Computed values

## one adsorbed Mo atom on a (111)-oriented Au substrate compressed by 3% along both in-plane directions
RPBE results
remark: the same calculation in r2SCAN+rVV10 missed its lab check on metal adatoms; the adatom is metastable, as it's lower once it enters or rearranges the surface
adsorption energy relative to the free atom (negative = bound): -2.071 eV